Simulation summary

Zr6CuP2 (P-62m)
functional: PBEsol
bulk modulus K: 137 GPa

Ag2InGaGeO6 (C2)
functional: MACE-MPA-0+D3(BJ) (machine-learned potential)
bulk modulus K: 100 GPa

ordered Hg0.4Zn0.6Se0.8Te0.2 (R3m)
functional: BEEF-vdW
bulk modulus K: 43 GPa

Sr2CaMoO6 (C2/m)
functional: SevenNet-0+D3(BJ) (machine-learned potential)
bulk modulus K: 113 GPa

ordered Na0.25Li0.75Br (Pm-3m)
functional: PBEsol
bulk modulus K: 27 GPa

Ta5W2 (R-3m)
functional: EAM (force field)
bulk modulus K: 219 GPa

MoNi3 (P6_3/mmc)
functional: MACE-MPA-0 (machine-learned potential)
bulk modulus K: 205 GPa

SrMn2Bi2 (P-3m1)
functional: HSE06
remark: not the ground state
bulk modulus K: 38 GPa

ZrVN (P3m1)
functional: HSE06
bulk modulus K: 212 GPa

ordered Ba0.25Sr0.75AuSb (C2/m)
functional: PBEsol
bulk modulus K: 53 GPa

ordered CsNaCdTe1.5Se0.5 (C2)
functional: PBEsol
bulk modulus K: 18 GPa

CoGaS (Pmn21)
functional: PBEsol
bulk modulus K: 128 GPa

ScPdAuSn (F-43m)
functional: HSE06
bulk modulus K: 123 GPa

Ta3W5 (Cmmm)
functional: EAM (force field)
bulk modulus K: 260 GPa

W2IrRu (I4/mmm)
functional: HSE06
bulk modulus K: 358 GPa

RbLi2As (R-3m)
functional: WC
bulk modulus K: 19 GPa

CaAl2Ge2O8 (P-3)
functional: PBEsol
bulk modulus K: 96 GPa

Ti5Cu (Cmmm)
functional: PBEsol
bulk modulus K: 122 GPa

Pb2Ge3 (R3m)
functional: PET-OMAD-S (machine-learned potential)
bulk modulus K: 43 GPa

Ag2GeSeTe2 (Cmc2_1)
functional: PET-MAD-S 1.6 (machine-learned potential)
bulk modulus K: 43 GPa

KLi2P (R3m)
functional: BLYP
bulk modulus K: 22 GPa

Cu2CdSiSe2Te2 (C2)
functional: PBEsol
bulk modulus K: 62 GPa

LaPd2Au4 (I4/mmm)
functional: PET-MAD-S 1.6 (machine-learned potential)
bulk modulus K: 122 GPa

Ta2W2Ti (C2/m)
functional: PET-MAD-S 1.6 (machine-learned potential)
bulk modulus K: 160 GPa